Computed values

the AlGa2N3(100) surface (Imm2) (6.3 Å thick layer) was studied in PBE+D3(BJ), where its electron affinity (EA) equals 3.8 eV.
the AuGaO3(010) surface (Cc) (6.3 Å thick layer) was studied in GGA-PBEsol, where its electron affinity (EA) equals 5.0 eV.
A 2D slab of WMoS3Se (Cm) (2-layer-thick film) was studied in r2SCAN+D3(BJ) (remark: doubtful), where its electron affinity (EA) equals 4.6 eV.
the In3AlN4(11-20) surface (P3m1) (8.6 Å thick layer) was studied in GGA-PBE, where its electron affinity (EA) equals 4.7 eV.
the M'-type yttrium tantalate(010) surface (16.3 Å thick layer) was studied in HSE06@PBE, where its electron affinity (EA) equals 2.8 eV.
the In2PAs(110) surface (I-42d) (8.6 Å thick layer) was studied in optB88-vdW, where its electron affinity (EA) equals 4.1 eV.
A 2D slab of SnGeS2Se2 (Pm) (3-layer-thick film) was studied in PBE+D3(BJ) (remark: doubtful), where its electron affinity (EA) equals 5.4 eV.
Within GGA-PBEsol, the (100) facet of hafnium titanate (HfTiO4) (C2/m) (12.1 Å thick layer) is found to have an electron affinity (EA) of 4.4 eV.
Within r2SCAN+D3(BJ), the Cd4SeTe3(010) surface (Cm) (11.5 Å thick layer) is found to have an electron affinity (EA) of 4.0 eV.
the SnSi2CGe2(100) surface (Imm2) (3.8 Å thick layer) was studied in DFT-LDA, where its electron affinity (EA) equals 4.3 eV.
the BaCuP(11-20) surface (P6_3/mmc) (6.1 Å thick layer) was studied in GGA-PBE, where its electron affinity (EA) equals 2.3 eV.
the columbite titania(010) surface (10.9 Å thick layer) was studied in GGA-PBE, where its electron affinity (EA) equals 4.5 eV. Experimentally, TiO2 (rutile, P42/mnm) has an electron affinity of 4 eV (single crystal, vacuum-reduced n-type, derived using Au work function 4.9 eV, Au Schottky barrier height).
Within PBEsol+D3, the InAl2Sb3(11-20) surface (P3m1) (9.0 Å thick layer) is found to have an electron affinity (EA) of 3.9 eV.
Within TPSS, the (110) surface of rutile ZnF2 (P42/mnm) (13.6 Å film) is found to have an electron affinity (EA) of 4.8 eV.
The (11-20) surface of InScZnO4 (R3m) (5.1 Å film) was studied in PW91, where its electron affinity (EA) equals 3.5 eV.
Within GGA-PBE, the BaCP2(10-10) surface (R-3m) (6.0 Å thick layer) is found to have an electron affinity (EA) of 3.2 eV.
Within DFT-LDA, a 2D slab of nickel(II) bromide (NiBr2) (R-3m) (2-layer-thick film) is found to have an electron affinity (EA) of 5.6 eV.
Within PBEsol+D3(BJ), a sheet of Bi3SbTe6 (Pm) (1 layer) is found to have an electron affinity (EA) of 4.5 eV.
the SnGeSi4(010) surface (Cm) (8.0 Å thick hydrogen-passivated film) was studied in GGA-PBEsol, where its electron affinity (EA) equals 3.5 eV.
the Ga2AlP2Sb(11-20) surface (P3m1) (8.1 Å thick layer) was studied in GGA-PBE, where its electron affinity (EA) equals 4.1 eV.
Within DFT-LDA, a sheet of beta-GaS (P63/mmc) (3 layers) is found to have an electron affinity (EA) of 4.2 eV.
the ilmenite LN(0001) surface (18.9 Å thick layer) was studied in r2SCAN+rVV10, where its electron affinity (EA) equals 2.6 eV. In the lab, LiNbO3 (R3c) shows an electron affinity of 1.5 eV.
Within r2SCAN+D3(BJ), the (11-20) surface of ScCdInO4 (R3m) (8.5 Å film) is found to have an electron affinity (EA) of 3.6 eV.
Within DFT-LDA, a 2D slab of Sb2SeTe2 (R-3m) (1-layer-thick film) (remark: doubtful) is found to have an electron affinity (EA) of 4.2 eV.